Computed values

Q: What does HSE06 on r2SCAN geometries give for a Zn atom (bonded to 4 O at 1.91 to 2.05 Å) in low-density non-crystalline InGaZnO4 (mass density 5.53 g/cm³) (quenched structure 7, no defects) (remark: such values missed their lab check; a learned potential made the glass)?
A: The ⁶⁷Zn NQCC (C_Q) is 22.1 MHz.

Task: estimate the HSE06 result for C at the O position (C_O) in corundum (Al2O3) (charge +1, spin 1/2, about C1 symmetry, nucleus: O with 4 Al at 1.83 to 1.99 Å, 2.51 Å from the atom with the most spin) (remark: this charge is never the stable one).
Answer: ¹⁷O principal hyperfine coupling constant (smallest in magnitude) -12.0 MHz, ¹⁷O principal hyperfine coupling constant (middle by magnitude) -12.1 MHz, largest-magnitude principal value of the ¹⁷O hyperfine tensor -42.2 MHz and core contribution to the ¹⁷O Fermi contact term 7.91 MHz

Q: What does r²SCAN give for an O vacancy with added F near the interface of SiO2 on Si0.75Ge0.25(001) strained to Si (1.8 Å deep in a-SiO2, measured from interface 1) (remark: one site in one model; its depth differs with its charge; not checked against measurements)?
A: The binding energy with respect to free atomic fluorine (positive if favorable) for a Fermi level at the Si0.75Ge0.25 valence band edge is 4.82 eV.

Task: estimate the optB88-vdW//rev-vdW-DF2 result for SiSiSi* → Si2* + Si* on Ir(111) (remark: the same calculation in rev-vdW-DF2 missed its lab check; an adsorbate's atoms are at most weakly bonded to each other; the barrier may be too low, as DFT didn't follow the whole path; a reactant or product has no intact minimum).
Answer: intrinsic activation energy of the surface step, from the adsorbed reactant 0.40 eV